Simulation summary

Crystal; Space group; Method; Remark; Result
CaNiRhSi2; I-4m2; r²SCAN; metallic, and in good metals electrons carry most of the heat; "bulk over shear modulus 1.88; longitudinal sound speed 6.20 km/s; transverse sound speed 3.46 km/s; mean sound speed 3.85 km/s; Debye temperature 456 K; minimum lattice thermal conductivity 1.2 W/(m K)"
C6H24F6N2O2Sn; C2/m; r²SCAN+rVV10 shifted to the HSE06 gap; -; "refractive index at 589 nm (at 3° from c) 1.45; refractive index at 589 nm (nearly perpendicular to the bc plane) 1.46; refractive index at 589 nm (along b) 1.46"
Zn2SnF6; P-31m; r²SCAN; -; "nearest neighbours (Zn–F) 2.03 Å; nearest neighbours (Sn–F) 2.42 Å"
Sc₃Pt₂Sn₃; P-62m; r²SCAN; -; "interband ε2 (0.5 eV) 51; interband ε2 (0.75 eV) 77; interband ε2 (1 eV) 46; interband ε2 (1.25 eV) 28; interband ε2 (1.5 eV) 23; interband ε2 (2 eV) 22"
Y₂SnS₄; C2/m; r²SCAN+SOC; -; r2SCAN gap with the coupling 1.10 eV
Ca₃LaMn₄O₁₂; Pm; r²SCAN+U; -; volume 10.8 Å³/atom
Pd2AgGa8; C2/m; r²SCAN; -; "unscreened plasma energy of free electrons 5.13 eV; least unscreened plasma energy over polarisations 3.95 eV; lowest plasmon 13.54 eV; plasmonic quality −ε1/ε2 at 633 nm 0.53; sunlight absorbed by an opaque piece 26 %; daylight through a 10 nm film 13 %"
Ba₃Sr₅Mo₈O₂₄; P222; r²SCAN+U shifted to the HSE06 gap; -; "refractive index at 589 nm (along a) 1.36; refractive index at 589 nm (along b) 2.70; refractive index at 589 nm (along c) 2.72"
Sc₂PdAl₈; P4/mmm; r²SCAN; -; "colour CIELAB (L*) 81; colour CIELAB (a*) -1; colour CIELAB (b*) -3; colour CIELAB (C*) 3"
TiTa₆Rh; Amm2; r²SCAN; -; "colour CIELAB (L*) 81; colour CIELAB (a*) 0.00; colour CIELAB (b*) 5; colour CIELAB (C*) 5"
Rh2PtSn4; R-3m; r²SCAN; -; "unscreened plasma energy of free electrons 5.67 eV; least unscreened plasma energy over polarisations 3.80 eV; lowest plasmon 15.27 eV; plasmonic quality −ε1/ε2 at 633 nm 0.05; sunlight absorbed by an opaque piece 40 %; daylight through a 10 nm film 32 %"
Mn₃CoAs₄; P2/m; r²SCAN; -; "electrons per atom (filled shells, Mn 3d) 5.5; band centre from the Fermi level (filled shells, Mn 3d) -3.44 eV; electrons per atom (filled shells, Co 3d) 7.9; band centre from the Fermi level (filled shells, Co 3d) -2.08 eV; electrons per atom (filled shells, As 4s) 1.8; band centre from the Fermi level (filled shells, As 4s) -11.51 eV"
YNbAl; P4/nmm; r²SCAN; -; "plasma frequency 3.68 eV; rms Fermi velocity 4.66 ×10⁵ m/s; resistivity times mean free path 18.6 ×10⁻¹⁶ Ω m²; lowest plasma frequency 1.96 eV; highest plasma frequency 4.28 eV; resistivity times mean free path along best axis 14.2 ×10⁻¹⁶ Ω m²"
ordered Zr₀.₅Ti₀.₅V₂; I-4m2; r²SCAN; -; "electrons per atom (filled shells, Zr 4d) 3.2; band centre from the Fermi level (filled shells, Zr 4d) -1.30 eV; electrons per atom (filled shells, Ti 3d) 2.8; band centre from the Fermi level (filled shells, Ti 3d) -0.95 eV; electrons per atom (filled shells, V 3d) 4.0; band centre from the Fermi level (filled shells, V 3d) -1.16 eV"
lead chromate (PbCrO₄); Pnma; r²SCAN; -; "field gradient Vzz (Pb) 17.8 ×10²¹ V/m²; field gradient's asymmetry (Pb) 0.51; field gradient Vzz (Cr) -1.38 ×10²¹ V/m²; field gradient's asymmetry (Cr) 0.61; quadrupole coupling size (Cr) 4.99 MHz; highest NQR line (Cr) 2.65 MHz"
Ti₃Pd₃Ge₂Si; P-62m; r²SCAN; -; "elastic constant (C11) 272 GPa; elastic constant (C12) 115 GPa; elastic constant (C13) 132 GPa; elastic constant (C33) 222 GPa; elastic constant (C44) 92.1 GPa"
Fe3NiRh12; P4/mmm; r²SCAN; -; "states at the Fermi level per eV per atom of its element (Fe 3d) 0.50; states at the Fermi level per eV per atom of its element (Ni 3d) 1.06; states at the Fermi level per eV per atom of its element (Rh 4d) 0.89"
Ti₅Ta₂Rh; Fmm2; r²SCAN; -; "colour CIELAB (L*) 81; colour CIELAB (a*) -3; colour CIELAB (b*) 5; colour CIELAB (C*) 6"
C17H12O5; P-1; r²SCAN+rVV10; -; calculated band gap 2.61 eV
Cs2Na2NpS4; C2/m; r²SCAN+rVV10 shifted to the HSE06 gap; -; "refractive index at 589 nm (at 10° from c) 2.06; refractive index at 589 nm (nearly perpendicular to the ac plane) 2.17; refractive index at 589 nm (at 31° from a) 2.18"
Sc3MgCu8; P3m1; r²SCAN; -; "plasma frequency 3.31 eV; rms Fermi velocity 3.33 ×10⁵ m/s; resistivity times mean free path 15.7 ×10⁻¹⁶ Ω m²; lowest plasma frequency 2.91 eV; highest plasma frequency 3.50 eV; resistivity times mean free path along best axis 14.5 ×10⁻¹⁶ Ω m²"
ZrV₁₄W; Cmmm; r²SCAN; -; "mean Bader basin volume (Zr) 15.1 Å³; mean Bader basin volume (V) 13.7 Å³; mean Bader basin volume (W) 22.9 Å³"
NiMnTe4; P2/m; r²SCAN+rVV10; -; "electrons per atom (filled shells, Te 5p) 4.3; band centre from the Fermi level (filled shells, Te 5p) -3.27 eV"
Ni₃InTe₂; I4/mmm; r²SCAN; -; net spin moment (with spin-orbit coupling) 1.01 μB per formula unit
Rb₃(CO₃)F; R-3c; r²SCAN; -; "mean Bader basin volume (Rb) 25.5 Å³; mean Bader basin volume (C) 3.9 Å³; mean Bader basin volume (O) 17.8 Å³; mean Bader basin volume (F) 16.1 Å³"
CaMnZr₂N₄; Cmcm; r²SCAN; -; "nearest neighbours (Mn–N) 1.95 Å; nearest neighbours (Zr–N) 2.12 Å; nearest neighbours (Ca–N) 2.45 Å"
ZrNiAs; P-6m2; r²SCAN; -; energy of formation -0.96 eV/atom
KCdTiCl₆; C2/c; r²SCAN+U+rVV10 shifted to the HSE06 gap; -; "refractive index at 589 nm (at 19° from c) 1.76; refractive index at 589 nm (at 33° from a) 1.79; refractive index at 589 nm (at 27° from b) 1.80"
FeGeMoO₆; P4₂nm; r²SCAN+U shifted to the HSE06 gap; -; "refractive index at 589 nm (across c) 2.69; refractive index at 589 nm (along c) 2.83"
NiAlAm3S7; P63; r²SCAN; -; energy of formation -1.59 eV/atom
Tl₂AgBrCl₃; Amm2; r²SCAN+rVV10; -; distance to the next valence band of its spin 0.27 eV
C₄H₆CuN₆Na₂O₄; P2/c; r²SCAN+rVV10; -; "gap slope with pressure -9.4 meV/GPa; calculated gap slope with log volume 0.22 eV; calculated least direct gap slope with log volume 0.12 eV; log moment slope with log volume 0.05; hydrostatic bulk modulus 23.3 GPa"